Calculations on the lanthanum ruthenium nickel phosphide LaRuNiP₂ [I4̄m2] with HSE06 yield a DOS within ~0.2 eV of E_F of 0.476 states/eV per atom, a Hill shear modulus of 53.56 GPa, a polycrystalline Young's modulus (Hill) of 141.6 GPa, an elastic tensor component C11 of 234.2 GPa, an elastic tensor component C12 of 125.5 GPa and an elastic tensor component C13 of 86.90 GPa.
With r2SCAN+rVV10, we obtain for YFe₂SiP [I4mm] a DOS within ~0.2 eV of E_F of 0.483 states/eV per atom.
With r2SCAN, we obtain for intermetallic Au₂Cu [I4/mmm] a DOS within ~0.2 eV of E_F of 0.256 states/eV per atom, an average Fermi velocity of 11.04 10⁵ m/s, an intraband plasma frequency ω_p (isotropic average) of 8.407 eV, an ω_p (basal plane) of 8.538 eV, a Drude ħω_p (c-axis component) of 8.138 eV and a direction-averaged resistivity scaling figure of merit (ρ_0λ) of 8.684 10⁻¹⁶ Ω m².
With r2SCAN, we obtain for intermetallic Rh₂Cu₃ [I4/mmm] a DOS within ~0.2 eV of E_F of 0.856 states/eV per atom, a spin polarization around the Fermi energy of -45.97 % and a largest atomic spin magnetic moment of 0.768 Bohr magnetons.
Calculations on the iron nickel silicide FeNiSi₂ [P4/mmm] with SCAN yield a DOS within ~0.2 eV of E_F of 0.259 states/eV per atom, an average Fermi velocity of 6.287 10⁵ m/s, a spin polarization around the Fermi energy of -3.34 % and a largest atomic spin magnetic moment of 1.330 Bohr magnetons.
With r2SCAN+rVV10, we obtain for intermetallic LaMg₂Ag₄ [I4/mmm] (on the lattice of SrMg2Ag4) (remark: doubtful) a DOS within ~0.2 eV of E_F of 0.537 states/eV per atom.
Calculations on the hafnium phosphide HfP₂ [P6/mmm] with r2SCAN yield a DOS within ~0.2 eV of E_F of 0.561 states/eV per atom and an average Fermi velocity of 8.207 10⁵ m/s.
With SCAN, we obtain for Pb2HgSnS4 [Pmm2] a DOS within ~0.2 eV of E_F of 0.114 states/eV per atom.
Calculations on 3R-NbSe2 [R3m] (-1.5% uniaxial strain along [11-20], other dimensions held) with r2SCAN-L yield a DOS within ~0.2 eV of E_F of 0.949 states/eV per atom and an average Fermi velocity of 2.249 10⁵ m/s.
Calculations on the cobalt silicide CoSi [Pnma] (+1.2% biaxial strain in the (001) plane) with SG4 yield a DOS within ~0.2 eV of E_F of 0.666 states/eV per atom, a strain energy E_s of 3.550 meV/atom and a mean in-plane stress (negative in compression) of 4.117 GPa.
With HSE06, we obtain for Ti3TaZn2 [P-3m1] (on the lattice of Ti3TaSn2) a DOS within ~0.2 eV of E_F of 1.005 states/eV per atom.
Calculations on intermetallic Sc₂RuIn [P4/mmm] (at 1.5 GPa) with PBEsol yield a DOS within ~0.2 eV of E_F of 0.361 states/eV per atom and an average Fermi velocity of 5.388 10⁵ m/s.
Calculations on intermetallic CoPdNi₄ [Cmmm] with WC yield a DOS within ~0.2 eV of E_F of 1.418 states/eV per atom, a spin polarization around the Fermi energy of -79.26 % and a largest atomic spin magnetic moment of 1.868 Bohr magnetons.
With HSEsol, we obtain for intermetallic LaPt₃Zn₂ [P6/mmm] a DOS within ~0.2 eV of E_F of 0.252 states/eV per atom.
With SOGGA, we obtain for Ti2Mo [Fmmm] (on the lattice of V2Mo) a DOS within ~0.2 eV of E_F of 1.418 states/eV per atom and an average Fermi velocity of 3.172 10⁵ m/s.
Calculations on intermetallic Ta₃In [Pm3̄n] with PBEsol yield a DOS within ~0.2 eV of E_F of 1.407 states/eV per atom, an elastic tensor component C11 of 298.8 GPa, an elastic tensor component C12 of 127.5 GPa and an elastic tensor component C44 of -5.90 GPa.
With HSE06, we obtain for Sr2GaAl7 [P-4m2] a DOS within ~0.2 eV of E_F of 0.176 states/eV per atom.
Calculations on HfSnS2 [R-3m] with HSE06 yield a DOS within ~0.2 eV of E_F of 0.385 states/eV per atom and an average Fermi velocity of 7.897 10⁵ m/s.
Calculations on the barium palladium arsenide BaPdAs₂ [Cmcm] with PBEsol yield a DOS within ~0.2 eV of E_F of 0.351 states/eV per atom.
With LDA, we obtain for the iron nickel telluride FeNi₂Te₄ [C2/m] (+2% biaxial strain in the (001) plane) a DOS within ~0.2 eV of E_F of 0.865 states/eV per atom.
With r2SCAN, we obtain for intermetallic SrCu₂ [Fd3̄m] (on the lattice of SrPt2) a DOS within ~0.2 eV of E_F of 0.649 states/eV per atom.
Calculations on the yttrium ruthenium aluminum silicide YRu₂AlSi [I4mm] with MS2 yield a DOS within ~0.2 eV of E_F of 0.343 states/eV per atom.
Calculations on B2 RhHf with MS2 yield a DOS within ~0.2 eV of E_F of 0.926 states/eV per atom and an average Fermi velocity of 5.508 10⁵ m/s.
Calculations on the lanthanum oxide La₄O [Pm3̄m] (-0.8% biaxial strain in the (110) plane) with WC yield a DOS within ~0.2 eV of E_F of 1.101 states/eV per atom.